Compound & Symmetry & Functional & Remark & Energy cost of the most favourable interchange of two atoms of different species [eV] \\
\hline
LiB₆C & Amm2 & r2SCAN meta-GGA & another defect is cheaper & 8.33 \\
MgZn4Te5 & P3m1 & r2SCAN+rVV10 & - & -0.04 \\
Co₁₄Cu & P4₂/mnm & r2SCAN meta-GGA & - & -0.12 \\
Ag₂SnTe₃ & Imm2 & r2SCAN+rVV10 & - & 1.06 \\
FeCo₄Ni₈ & C2/m & r2SCAN meta-GGA & - & -0.13 \\
Ca₂Au₃ & Immm & r2SCAN meta-GGA & - & 1.57 \\
ScCo2B2 & I4/mmm & r2SCAN meta-GGA & - & 3.03 \\
Li2PtGe2 & I41/amd & r2SCAN meta-GGA & another defect is cheaper & 1.09 \\